Sb$_2$Te$_3$ [R-3m], tetradymite structure, [2-1-10] tension, transverse and shear stresses relaxed; r2SCAN+rVV10 (remark: past the first instability in r2SCAN+rVV10); gap between the layers (at 27.5% tensile strain) 2.287 Å
BN [P6$_3$/mmc], layered hexagonal structure, uniaxial tension along [10-10], other stresses relaxed; r2SCAN+rVV10; gap between the layers (at 12.5% tensile strain) 3.215 Å; gap between the layers (at 15% tensile strain) 3.192 Å; gap between the layers (at 17.5% tensile strain) 3.202 Å; gap between the layers (at 20% tensile strain) 3.190 Å; gap between the layers (at 22.5% tensile strain) 3.166 Å